amorphous SiO2 with 4.1×10¹⁴ OH/cm², TiCl4 adsorbed on a full inhibitor layer of bis(dimethylamino)dimethylsilane (bound by SiMe2(NMe2)2 + H* → SiC4H12N* + C2H7N; 2.1 per nm²), surface cell area 1.45 nm², p = 10 Pa
functional: transition-state theory on r2SCAN+rVV10
remark: not checked against measurements; one patch of a glass that a learned potential made; the slab has a lower form; with estimated vibrations
lg θ_eq for molecular adsorption at 250 °C, with no reactions considered: -6.9

pristine Co(0001), bis(ethylcyclopentadienyl)ruthenium adsorbed on a full inhibitor layer of bis(dimethylamino)dimethylsilane (bound by SiMe2(NMe2)2 → SiC6H17N2* + ½ H2; 0.7 per nm²), surface cell area 1.47 nm², p = 10 Pa
functional: transition-state theory on optB88-vdW//r2SCAN+rVV10
remark: not checked against measurements; the inhibitors move aside, over an unknown barrier; with estimated vibrations
lg θ_eq for molecular adsorption at 250 °C, with no reactions considered: -6.6

amorphous Si3N4 surface with 4.3 NH2 nm⁻² and 4.3 NH nm⁻², butanoic acid adsorbed, surface cell area 1.16 nm², p = 10 Pa
functional: transition-state theory on HSE06-D3(BJ)//r2SCAN+rVV10
remark: not checked against measurements; one patch of a glass that a learned potential made; the slab has a lower form
lg θ_eq for molecular adsorption at 250 °C, with no reactions considered: -3.0

pristine Mo(110), hexanethiol adsorbed, surface cell area 1.12 nm², p = 10 Pa
functional: transition-state theory on optB88-vdW//r2SCAN+rVV10
remark: not checked against measurements
lg θ_eq for molecular adsorption at 250 °C, with no reactions considered: 0.0

amorphous Al2O3 with 7.2 OH per nm², tricarbonyl(trimethylenemethane)ruthenium adsorbed on a full inhibitor layer of (dimethylamino)trimethylsilane (bound by SiMe3(NMe2) + H* → SiC3H9* + C2H7N; 2.7 per nm²), 1.11 nm² cell, gas at 10 Pa
functional: transition-state theory on HSE06-D3(BJ)//r2SCAN+rVV10
remark: not checked against measurements; one patch of a glass that a learned potential made; the slab has a lower form; with estimated vibrations
lg θ_eq for molecular adsorption at 250 °C, with no reactions considered: -7.7

pristine Ru(0001), MoO2Cl2 adsorbed on a full inhibitor layer of ethanol (bound by EtOH → C2H5O* + ½ H2; 5.7 per nm²), less one molecule per cell,, surface cell area 1.57 nm², p = 10 Pa
functional: transition-state theory on r2SCAN+rVV10
remark: not checked against measurements; it binds more strongly between the inhibitors; the adsorbed precursor is ionized, so this holds only at about one per cell; with estimated vibrations
lg θ_eq for molecular adsorption at 400 °C, with no reactions considered: -8.2

pristine (100) surface of TiN, RuO4 adsorbed on a full inhibitor layer of trimethoxy(propyl)silane (bound by Si(nPr)(OMe)3 → SiC5H13O2* + CH3O*; 1.7 per nm²), surface cell area 1.78 nm², p = 10 Pa
functional: transition-state theory on r2SCAN+rVV10
remark: not checked against measurements; with estimated vibrations
lg θ_eq for molecular adsorption at 250 °C, with no reactions considered: 0.0

amorphous HfO2 with 6.7×10¹⁴ OH/cm², tricarbonyl(trimethylenemethane)ruthenium adsorbed on a full inhibitor layer of acetylacetone (enol) (bound by Hacac + OH* → C5H7O2* + H2O; 3.3 per nm²), surface cell area 1.19 nm², p = 10 Pa
functional: transition-state theory on ωB97M-V//r2SCAN+rVV10
remark: not checked against measurements; one patch of a glass that a learned potential made; with estimated vibrations
lg θ_eq for molecular adsorption at 250 °C, with no reactions considered: -8.6

pristine W(110), MoCl5 adsorbed on a full inhibitor layer of iodoethane (bound by EtI → C2H4* + I* + ½ H2; 2.7 per nm²), less one molecule per cell,, surface cell area 1.48 nm², p = 10 Pa
functional: transition-state theory on r2SCAN+rVV10
remark: not checked against measurements; the inhibitors move aside, over an unknown barrier; the reference layer relaxed to a lower form; with estimated vibrations
lg θ_eq for molecular adsorption at 400 °C, with no reactions considered: 0.0

hydroxylated monoclinic ZrO2(-111), with 4.5 bridging OH per nm², tricarbonyl(trimethylenemethane)ruthenium adsorbed on a full inhibitor layer of butanal (bound by butanal + H* → C4H9O*; 3.0 per nm²), 1.33 nm² cell, gas at 10 Pa
functional: transition-state theory on rev-vdW-DF2//r2SCAN+rVV10
remark: not checked against measurements; with estimated vibrations
lg θ_eq for molecular adsorption at 250 °C, with no reactions considered: -9.9

bare WC(0001), ending in W, MoCl5 adsorbed on a full inhibitor layer of aniline (bound by aniline → C6H6N* + ½ H2; 3.4 per nm²), less one molecule per cell,, surface cell area 0.88 nm², p = 10 Pa
functional: transition-state theory on rev-vdW-DF2//r2SCAN+rVV10
remark: not checked against measurements; with estimated vibrations
lg θ_eq for molecular adsorption at 400 °C, with no reactions considered: 0.0

O-Ru(EtCp)* on amorphous Ta2O5 (4.7 OH nm⁻²) formed from Ru(EtCp)2 and O-H* by EtCpH elimination, H2 adsorbed, surface cell area 1.27 nm², p = 10 Pa
functional: transition-state theory on ωB97M-V//r2SCAN+rVV10
remark: not checked against measurements; one patch of a glass that a learned potential made; the adsorbed molecule has a nearly broken bond; the slab has a lower form
lg θ_eq for molecular adsorption at 250 °C, with no reactions considered: -5.9

OH-covered Cu2O(100) (5.6 bridging OH per nm²), a model for native Cu oxide, tricarbonyl(trimethylenemethane)ruthenium adsorbed on a full inhibitor layer of aniline (bound by aniline + OH* → C6H6N* + H2O; 4.2 per nm²), surface cell area 1.43 nm², p = 10 Pa
functional: transition-state theory on r2SCAN+rVV10
remark: not checked against measurements; with estimated vibrations
lg θ_eq for molecular adsorption at 250 °C, with no reactions considered: -9.4

amorphous TiO2 with 4.1×10¹⁴ OH/cm², HfCl4 adsorbed on a full inhibitor layer of ethanol (bound by EtOH + OH* → C2H5O* + H2O; 4.1 per nm²), surface cell area 1.46 nm², p = 10 Pa
functional: transition-state theory on r2SCAN+rVV10
remark: not checked against measurements; one patch of a glass that a learned potential made; with estimated vibrations
lg θ_eq for molecular adsorption at 250 °C, with no reactions considered: 0.0

amorphous WO3 with 4.1 OH/nm² (model of the native oxide on W), tricarbonyl(trimethylenemethane)ruthenium adsorbed on a full inhibitor layer of trimethoxy(propyl)silane (bound by Si(nPr)(OMe)3 + H* → SiC5H13O2* + CH4O; 2.0 per nm²), less one molecule per cell,, surface cell area 1.46 nm², p = 10 Pa
functional: transition-state theory on r2SCAN+rVV10
remark: not checked against measurements; one patch of a glass that a learned potential made; with estimated vibrations
lg θ_eq for molecular adsorption at 250 °C, with no reactions considered: -6.6

pristine Pt(111), tricarbonyl(trimethylenemethane)ruthenium adsorbed on a full inhibitor layer of aniline (bound by aniline → aniline*; 1.8 per nm²), surface cell area 1.67 nm², p = 10 Pa
functional: transition-state theory on rev-vdW-DF2//r2SCAN+rVV10
remark: not checked against measurements; it binds more strongly between the inhibitors; rates may be too high at low temperature; with estimated vibrations
lg θ_eq for molecular adsorption at 250 °C, with no reactions considered: -9.0